{"compound": "heavily doped InAs (F-43m) with 3.12% substitution of As by Sn ([Sn] = 5.6×10²⁰ cm⁻³)", "system": "periodic array of neutral dopants, at the undoped r2SCAN+rVV10 lattice, no spin-orbit coupling", "method": "LAK on r2SCAN geometries", "remark": "the same calculation in HSE06 missed its lab check; the mass is rough, as the band is strongly mixed", "hole effective mass from the plasma frequency [m_e]": 0.489, "ωp (unscreened) [eV]": 1.25}